Formula	Symmetry	Method	DOS at the Fermi level [per eV per atom]
CHfOZr	R3m	r²SCAN	0.25
Al3Ga2Sc	C2/c	r²SCAN	0.38